Simulation summary

SSeW in R3m, two-dimensional (2D) nanosheet, 4 layers by MS2 (remark: doubtful) -> electron affinity 5.7 eV
BInP2(11-20) slab in R3m, 7.3 Å film by PBE -> electron affinity 4.3 eV
MoS2, neutral Mo vacancy in a sheet, under +1.2% of biaxial strain in its plane, 36-atom cell by revTPSS -> electron affinity 5.6 eV
BeZn4Se5 in I-4m2, (100) surface, 4.0 Å film by PBE -> electron affinity 3.3 eV